First-principles data

Task: estimate the one-shot HSE06 on r2SCAN+rVV10 orbitals and geometries result for a free-standing (011) film of 3 cation layers cut from polar orthorhombic (Pmn21) HfO2 (indexed on a 3.4 × 5.1 × 3.8 Å cell, bare, faces named by its polarization as cut) (remark: not checked against measurements; the film left that phase as it relaxed, and what it became depends on the search; the k-mesh can miss a band edge).
Answer: ionisation energy (polarization's positive face) 7.58 eV, ionisation energy (polarization's negative face) 7.58 eV, electron affinity (polarization's positive face) 1.86 eV, electron affinity (polarization's negative face) 1.86 eV and theoretical band gap (counting any surface states) 5.72 eV

Task: estimate the r2SCAN result for an O atom (bonded to 1 In and 2 Ga; 3.32 Å from the defect) at an O vacancy (charge +2; the missing O was bonded to 3 In; nearest metals In at 2.3 Å, In at 2.5 Å, In at 2.7 Å, In at 3.2 Å and Ga at 3.5 Å) in InGaZnO4 (amorphous, quench rate = 270 K/ps) (remark: such values missed their lab check; a learned potential made the glass).
Answer: quadrupole coupling C_Q of ¹⁷O 6.73 MHz and field-gradient asymmetry η 0.49

Task: estimate the LAK with a full core hole on r2SCAN geometries result for an O atom (neighbours Zn at 1.93 Å (which has 5 O), In at 2.16 Å (6 O), In at 2.22 Å (6 O), In at 2.41 Å (6 O)) in non-crystalline In–Ga–Zn oxide with [In]:[Ga]:[Zn] = 5:1:6 (pristine, quenched model 4, 1 eV broadening, energies calibrated against the measured ZnO peak) (remark: such values missed their lab check; a learned potential made the glass).
Answer: onset of the O K-edge absorption (where the cross-section reaches 0.25 Mb) 531.55 eV, centroid of the O K-edge absorption (over 528 to 548 eV) 538.28 eV, peak energy of the O K-edge absorption (1st of 2 peaks) 533.5 eV and peak energy of the O K-edge absorption (2nd of 2 peaks) 538.4 eV

Task: estimate the rev-vdW-DF2 result for the reaction CH3O* → HCHO* + H* on Mo/N-terminated β-Mo2N(001).
Answer: C-H distance in the transition state (breaking bond) 1.62 Å, magnitude of the transition state's imaginary frequency (rigid slab) 763 cm-1, net Bader charge on the adsorbate in the transition state -0.82 e and zero-point correction to the forward barrier -0.15 eV

Q: What does HSE06-D3(BJ)//r2SCAN+rVV10 give for the reaction C2H5* → H* + C2H4(g) (β-hydride elimination; the group's β H atom goes to the C atom that bore the alkyl) at two neighbouring top atoms (C-C2H5 and C-H) on 4H-SiC(000-1) with all other sites capped by H (A = 0.98 nm² per surface cell) (remark: not checked against measurements; a lower path may exist)?
A: The activation barrier is 4.17 eV and the reverse barrier (from the adsorbed products) is 3.35 eV.

Q: What does HSE06 give for an O vacancy next to Hf substituting for Si (V_{O}–Hf_{Si}) in α-quartz SiO2 (P3_221) (charge -1, spin 1/2, about C1 symmetry, nucleus: Hf with 3 O at 1.96 to 1.97 Å and 1 Si at 2.62 Å, part of the defect and with the most spin) (remark: hardly checked against measurements for such a metal; a lower, rearranged state exists; the orbital term is left out, and may be large; the isotropic part lacks core polarization)?
A: The isotropic ¹⁷⁷Hf hyperfine coupling a is 26.7 MHz and the axial ¹⁷⁷Hf hyperfine coupling b (A∥ = a + 2b) is 19.5 MHz.

Q: What does HSE06 on r2SCAN+rVV10 geometries give for Ruddlesden-Popper Sr3Ti2O7 with 1 Pb for Sr in 2 formula units (stress-free, space group P1) (remark: not checked against measurements)?
A: The theoretical band gap is 2.55 eV.

Q: What does PBEsol give for a 5-atom rhodium cluster on the bare (110) surface of rutile TiO2 (non-reacted adsorption configuration) (remark: the same calculation in r2SCAN+rVV10 missed its lab check; depends on the slab's thickness)?
A: The energy of the heaped or upright form less the flat-lying form is -0.97 eV.

Task: estimate the r2SCAN + T-matrix and Boltzmann transport result for B on Be's site in wurtzite BeO (P63mc) (charge +1, no free-carrier scattering, 1e20 defects/cm³, averaged over directions) (remark: this method missed its lab check on dopants that give free carriers; the defect's scattering is probably a little low).
Answer: lattice thermal conductivity at 300 K (with only the defect's force-constant change) 254 W/(m K)

Task: estimate the r2SCAN+rVV10 result for an inhibitor layer of octylphosphonic acid (bound by OctPO3H2 → PC8H18O3* + ½ H2) on bare tungsten(110) (A = 1.48 nm² per cell) (remark: this method missed its lab check on layers' densities and losses; its electronic state is in doubt).
Answer: saturation coverage (until sites run out or further molecules gain over 2.0 eV less than the first) 5.4 molecules per nm²

Q: What does HSE06 give for Li2IrIn (F-43m) (r2SCAN structure)?
A: The ballistic conductance per area (across the (001) plane) is 0.678 ×10¹⁵ S/m², the ballistic conductance per area (across the (110) plane) is 0.648 ×10¹⁵ S/m² and the ballistic conductance per area (across the (111) plane) is 0.647 ×10¹⁵ S/m².

Task: estimate the ωB97M-V without VV10//ωB97X-D3(BJ) result for gaseous MoCp(CO)(NO) (name: carbonyl(cyclopentadienyl)(nitrosyl)molybdenum).
Answer: dipole moment 4.04 D

Task: estimate the LDA result for wz-GaN with a cation-site Gd concentration of 16.7% (zero stress, one Ga40Gd8N48 special quasirandom structure (SQS), single-domain) (remark: not checked against measurements).
Answer: elastic constant C11 286 GPa, elastic constant C12 134 GPa, elastic constant C13 117 GPa, elastic constant C33 289 GPa and elastic constant C44 73 GPa

Task: estimate the r2SCAN result for Sc on a lattice site (Sc_{C}) in cubic diamond (C) (minimum-energy configuration at every charge state) (remark: the spin is unsure).
Answer: relaxation volume (charge +1, Fermi level at the valence band top) 12.9 Å³, relaxation volume (charge +1, Fermi level at the conduction band bottom) 13.7 Å³, slope of the formation energy with tensile biaxial strain in the (001) plane (charge +1, Fermi level at the valence band top, minimum over orientations) -704 meV/%, slope of the formation energy with tensile biaxial strain in the (001) plane (charge +1, Fermi level at the valence band top, maximum over orientations) -621 meV/%, slope of the formation energy with tensile strain under uniaxial stress along [110] (charge +1, Fermi level at the valence band top, minimum over orientations) -495 meV/% and slope of the formation energy with tensile strain under uniaxial stress along [110] (charge +1, Fermi level at the valence band top, maximum over orientations) -200 meV/%

Task: estimate the r2SCAN result for Ta substituting for B (Ta_{B}) in zinc blende BP (F-43m) (neutral defect with 2 unpaired electrons).
Answer: displacement of Ta from the lattice site 0.00 Å

Q: What does LC-ωPBE-D3(BJ)/SMD//B3LYP-D4 give for Zn–O scission by H2PO4⁻(aq) in a cluster model of In, Ga, Zn or Sn oxide such as IGZO or ITO (Zn(OH)(H2O)2–OZn(OH)(H2O)2) (3 additional explicit water molecules, 1 M etchant, pathway in which the metal first binds the incoming group) (remark: this method missed its lab check; the metal has fewer neighbors than in many solids, so may react far more easily than its film; the metal may hold too few waters; ωB97M-V's barriers on metals are below measured ones; forms with a further bridge, which can be much lower, were left out)?
A: The Gibbs energy barrier at 25 °C (largest rise from the reactants or any minimum reached first) is 26.0 kJ/mol and the log10 of the Eyring rate per bond in s⁻¹ (25 °C, 1 mol/L of etchant) is 8.2.

Task: estimate the PBEsol result for tetragonal Zr3Te (I-4) (cell and coordinates from the r²SCAN meta-GGA).
Answer: product ρλ of resistivity and mean free path (constant mean free path, along a) 40.8 ×10⁻¹⁶ Ω m², product ρλ of resistivity and mean free path (constant mean free path, along c) 41.7 ×10⁻¹⁶ Ω m² and product ρλ of resistivity and mean free path (constant mean free path, from the conductivity's mean over directions) 41.1 ×10⁻¹⁶ Ω m²

Task: estimate the PBEsol result for diffusion of the O self-interstitial in bulk monoclinic ZrO2 (charge state q = -2) (remark: not checked against measurements; no finite-size charge correction).
Answer: migration barrier 0.20 eV

Q: What does r2SCAN+rVV10//rev-vdW-DF2 give for atomic Cu adsorbed on Al-terminated θ-CuAl2(001) precovered with 3.4 CH3CH(CH2)CH3 per nm² (in-plane cell area 1.46 nm²) (remark: the same calculation in rev-vdW-DF2 missed its lab check on clean surfaces; the surface itself rearranges)?
A: The formation energy (against Cu(s)) is -0.17 eV and the change in adsorption energy from the clean surface (positive if weaker) is -0.57 eV.

Task: estimate the HSE06 result for Mg3Pt2Al (Fd-3m) (r2SCAN structure).
Answer: mean Fermi velocity 7.35 ×10⁵ m/s

Q: What does LDA on r2SCAN+rVV10 geometries give for a shorted capacitor of polar (Pca21) Hf0.5Zr0.5O2 (001) between Co-ended CoSi2(001) electrodes (8 cation planes thick, ordered alloy, fluorite-type CoSi2 strained to fit the film, abrupt single-domain model, polarization counted from cubic fluorite) (remark: not checked against measurements; the electrode is strained by up to 5.1%)?
A: The out-of-plane electric field in the film (negative if it opposes the polarization) is 6.0 MV/cm.

Q: What does RPBE//rev-vdW-DF2 give for the reaction Mo(C6H6)* → Mo(cyclo[CCHCHCHCHCH])* + H* on Si-terminated Mo3Si(110) (remark: this method puts whole depositions too far uphill)?
A: The reaction energy (each species adsorbed separately) is 0.80 eV.

Task: estimate the r2SCAN result for an In atom (bonded to 6 O; 3.63 Å from the defect) at an O vacancy holding one H (charge -1; as H on metal; the missing O was bonded to 3 Ga; nearest metals Ga at 1.4 Å, Zn at 2.0 Å, Ga at 2.3 Å, Zn at 3.0 Å and Ga at 3.2 Å) in non-crystalline In–Ga–Zn oxide with [In]:[Ga]:[Zn] = 1:2:1 (remark: not checked against measurements; a learned potential made the glass; metals trap two of the electrons, and in HSE06 such forms are almost never as stable as charge +1; without the cell's charged background, about 0.2 eV higher per unit of positive charge; with the core hole its sign may differ).
Answer: initial-state In 1s binding-energy shift (relative to its element's mean in the defect-free film) 0.19 eV and initial-state In 1s binding-energy shift (relative to the same atom without the defect) 0.07 eV

Task: estimate the PBEsol (partly with r2SCAN force constants) + T-matrix and Boltzmann transport result for Na substituting for Ga (Na_{Ga}) in GaN (defects of charge -2 at 1×10²⁰ cm⁻³, no scattering by free electrons or holes, mean over crystal directions) (remark: the same calculation in r2SCAN missed its lab check on dopants that give free carriers; the defect's scattering is probably a little low).
Answer: lattice thermal conductivity at 300 K (with only the defect's force-constant change) 110 W/(m K)

Task: estimate the r2SCAN + T-matrix and Boltzmann transport result for Ti on Si's site in diamond cubic Si (Fd-3m) (neutral) (remark: this method missed its lab check).
Answer: lattice thermal conductivity at 300 K (1e17 defects/cm³) 164 W/(m K), lattice thermal conductivity at 300 K (1e18 defects/cm³) 159 W/(m K), lattice thermal conductivity at 300 K (1e19 defects/cm³) 133 W/(m K) and lattice thermal conductivity at 300 K (1e20 defects/cm³) 75.8 W/(m K)

Q: What does r2SCAN on r2SCAN+rVV10 geometries give for a surface O atom (bonded to H and 2 Al, and to In of the adsorbate; donating 2 H bonds to O; 0.1 Å above the adsorbate-free surface's top heavy atom) beside the adsorbed product of the step O-H* + InMe3 → O-InMe2* + CH4 on hydroxylated alpha-phase Al2O3 (0001) with 15.3 × 10¹⁴ bridging OH groups per cm² (adsorbed at a surface density of 0.73 × 10¹⁴ per cm²) (remark: the product may have lower forms)?
A: The Bader charge of O (ground state) is -1.49 e and the Bader charge of O (with the core hole, counting its charge) is -1.09 e.

Q: What does ωB97M(2)//PBE0-D3(BJ) give for the gas-phase reaction AlMe2(iBu) → AlMe2 + iBu (remark: not checked against measurements)?
A: The bond dissociation enthalpy at 298 K is 335.0 kJ/mol.

Task: estimate the LAK + Boltzmann transport with a constant mean free path result for hexagonal Lu5Ir3 (P6_3/mcm) (cell and coordinates from the r²SCAN meta-GGA) (remark: not checked against measurements).
Answer: transverse orbital magnetoresistance Δρ/ρ (averaged over three axes, with field times mean free path at 100 T nm) 3.6 %, transverse orbital magnetoresistance Δρ/ρ (averaged over three axes, with field times mean free path at 1000 T nm) 75 %, longitudinal orbital magnetoresistance Δρ/ρ (averaged over three axes, with field times mean free path at 100 T nm) 1.9 % and longitudinal orbital magnetoresistance Δρ/ρ (averaged over three axes, with field times mean free path at 1000 T nm) 25 %

Task: estimate the PBE0-D3(BJ)//ωB97X-D3(BJ) result for the formation of the TaH4⁺/H⁻ ion pair in electron collisions with free TaH5 molecules (remark: not checked against measurements).
Answer: thermochemical threshold energy at 0 K 9.90 eV

Task: estimate the rev-vdW-DF2//r2SCAN+rVV10 result for the reaction PH3(g) → PH2* + H* (dissociative adsorption) at the two atoms of one dimer (bare Si and bare Si) on clean Si0.5Ge0.5(001)-2×1, strained to the lattice of Si (−2.0%) (2.36 nm² cell) (remark: not checked against measurements; one random arrangement of the alloy).
Answer: adsorption energy before reaction (negative if bound) -1.18 eV and reaction energy (from the separated reactants to the product) -2.01 eV

Task: estimate the RPBE//r2SCAN+rVV10 result for the reaction 1/2 N2(g) → N(surface) on initially bare Ru(0001), after adsorbing 4.0 N per nm² (0.76 nm² cell) (remark: r2SCAN+rVV10 missed its lab check).
Answer: mean reaction energy (from zero up to this coverage) -0.63 eV and mean reaction energy (from 1.3 per nm² up to this coverage) -0.55 eV

Task: estimate the rev-vdW-DF2 result for COH/ε-TaN(10-11) (N-terminated surface).
Answer: net Bader charge on the adsorbate -1.04 e, work function change on adsorption (one adsorbate per 1.12 nm²) 0.08 eV and highest harmonic wavenumber of the adsorbate 3464 cm-1